Calculated properties

BeCd3S2Te2 in Pm, no. 6 by HSE06 hybrid DFT -> volume 26.9 Å³ per atom
Ca3PClIBr in Pmmm by r2SCAN-L -> volume 29.2 Å³ per atom
AgAuIn2Te4 in Fmm2, no. 42 by r2SCAN meta-GGA -> volume 33.7 Å³ per atom
Al4Ga2N5P in C2, no. 5 by DFT (PBEsol) -> volume 10.1 Å³ per atom